formula & system & theory & remark & result \\
\hline
gaseous SbFCl2 & name: dichlorofluoroantimony & ωB97M-V//ωB97X-D3(BJ) & not checked against measurements & vertical ionization energy 11.02 eV; IP_ad 10.73 eV; electron affinity (vertical) 0.34 eV; EA_ad 1.74 eV; vertical photodetachment energy of the anion 3.60 eV \\
gaseous Al(OH2) & name: aquaaluminium & r2SCAN-D4//ωB97X-D3(BJ) & not checked against measurements; a structure keeps a stray imaginary mode; the neutral has a lower form & vertical ionization energy 5.28 eV; IP_ad 5.25 eV; adiabatic EA with rearrangement of the anion 2.84 eV \\
gaseous SnMe(OH) & name: hydroxo(methyl)tin & PBE0-D3(BJ)//ωB97X-D3(BJ) & not checked against measurements & vertical ionization energy 8.38 eV; IP_ad 8.12 eV; electron affinity (vertical) 0.51 eV; EA_ad 0.65 eV; vertical photodetachment energy of the anion 0.72 eV \\
gaseous Sb2 & name: diantimony & PBE0-D3(BJ)//ωB97X-D3(BJ) & not checked against measurements & vertical ionization energy 8.48 eV; IP_ad 8.29 eV; electron affinity (vertical) 1.24 eV; EA_ad 1.42 eV; vertical photodetachment energy of the anion 1.39 eV \\